Crystal	Space group	Case	Theory	Remark	Result
trigonal NaSc₃Sb₂O₈	P3̄m1	-	r2SCAN+rVV10	-	heat of formation -2.6 eV/atom
monoclinic ZrSn₂Se₆	C2/m	-	r2SCAN+rVV10	-	magnetic moment 0.0 μB/atom
orthorhombic LuMoO₃	Cmcm	-	r²SCAN	-	volume 12 Å^3/atom
tetragonal SnTcO₄	I4₁md	-	r²SCAN	-	volume 12 Å^3/atom
tetragonal Co₂Rh₄Be₂Al₃	I4/mmm	-	r²SCAN	the magnetic order is undecided	largest atom-resolved magnetic moment 1.96 Bohr magnetons; magnetisation μ0M 0.33 T; unsigned degree of spin polarisation at EF 42 %; energy gain of the FM state over the most stable alternative spin configuration 2 meV per magnetic atom
Sc2Co12P7	P-6	-	r²SCAN	-	magnetic moment 0.3 μB/atom
Pd8Si	C2/m	-	r²SCAN	-	volume 15 Å^3/atom
ZrNb5C6	C2/m	(131) surface	r²SCAN	-	workfunction 3.5 eV
monoclinic Li₂AgF₆	P2₁/c	-	HSE06	-	calculated smallest direct gap 2.23 eV
monoclinic Y₃MoN₅	P2₁/m	-	HSE06	-	volume 15 Å^3/atom
monoclinic Li₁₂MnO₇	C2	-	r2SCAN+U	-	E(lowest collinear) − E(spin spiral) 0.0 meV per magnetic atom; departure from collinearity between the closest mutually rotated neighbouring moments in the spiral 0.00 °; spin rotation per unit length along the spiral propagation direction 0 ° per nm
monoclinic Cr₃O₅	C2/c	-	r2SCAN+U	-	magnetic moment 1.0 μB/atom
MnBe3	Pmm2	-	PBEsol+DMFT at 600 K with a fixed double counting	-	magnetic-ion share of the DMFT DOS at the gap edge where that share is smaller (0 if gapless or if a wide band sets the gap) 0.00 %; mean long-time local moment on manganese in dynamical mean-field theory 1.13 Bohr magnetons
NbV2Mn6	Fmmm	-	r²SCAN	-	largest atom-resolved magnetic moment 3.42 Bohr magnetons; magnetisation μ0M 0.00 T; unsigned degree of spin polarisation at EF 0.00 %
trigonal La₇Ti₄OsO₂₁	P3̄c1	-	r2SCAN+U	-	E(lowest collinear) − E(spin spiral) 2.3 meV per magnetic atom; spin rotation per unit length along the spiral propagation direction 429 ° per nm; spin-spiral period 8 Å; departure from collinearity between the closest mutually rotated neighbouring moments in the spiral 60 °
rhombohedral BaHfTe₂	R3̄	-	r²SCAN	-	crystallographic density Dx 6.44 g/cc; ΔE vs. competing phases 196 meV atom⁻¹; cohesive energy (E_coh) 4.50 eV/atom